Computed values

Formula	System	Functional	Shortest bond length O-Hf [Å]	Longest bond length O-Hf [Å]	Bond length O-Hf (to the adsorbate) [Å]
bare monoclinic HfO2(-111)	surface O atom (bonded to 3 Hf, and to Hf of the adsorbate; 0.4 Å below the adsorbate-free surface's top heavy atom) beside intact adsorbed Hf(NEtMe)4, coverage 0.76 per nm²	r²SCAN+rVV10	2.18	2.33	2.39